DFT results

crystal	symmetry	system	theory	calculated band gap [eV]
intermetallic PdNi₅	P6̄2m	(101̄0) surface, film 11.3 angstroms in thickness	HSE12s	0.00